Si2GeSn [Pmm2], +0.75% biaxial strain in the (001) plane
functional: DFT-PBEsol
distance from germanium to the furthest atom in its first coordination sphere: 2.600 angstrom
out-of-plane strain normal to (001): -0.587 %